Calculated properties

monoclinic Co1 Mo1 Pt1 Ru1 Si8 [P2/m, #10] was studied in GGA-PBEsol (remark: doubtful: it includes the strain energy of another functional's geometry), where its alloy formation enthalpy from the P2/m parent compounds Ru<sub>2</sub>CoPtSi<sub>8</sub> and Mo<sub>2</sub>CoPtSi<sub>8</sub> equals 24.65 meV atom⁻¹.